DFT results

Within PBE, Rb2NiTe2 (Immm, no. 71) ([100], [010] shear strain component = +1.5%) is found to have a lowest zone-center optical phonon frequency (negative if imaginary) of 39.80 cm⁻¹. Within r²SCAN, Ni2AsBr (P-4m2) is found to have a lowest zone-center optical phonon frequency (negative if imaginary) of 100.1 cm⁻¹. BaAlSi (P-6m2, no. 187) was studied in r²SCAN, where its lowest zone-center optical phonon frequency (negative if imaginary) equals 118.0 cm⁻¹. Cu2GaAlO4 (P-3m1, no. 164) (under biaxial strain of +3.6% in the (10-10) plane, other dimensions fixed) was studied in MACE-MPA-0 (machine-learned potential), where its lowest zone-center optical phonon frequency (negative if imaginary) equals 66.36 cm⁻¹.